Simulation summary

harmonic transition-state theory on optB88-vdW//rev-vdW-DF2 gives the reaction HI* + Cl* → HCl* + I* on Ru(0001) (remark: the same calculation in rev-vdW-DF2 missed its lab check on barriers; a lower minimum lies just before the saddle) a log10(kf/s⁻¹) at 200 °C, per site at unit coverages of 12.1, a log10(kf/s⁻¹) at 300 °C, per site at unit coverages of 12.1 and a log10(kf/s⁻¹) at 400 °C, per site at unit coverages of 12.2.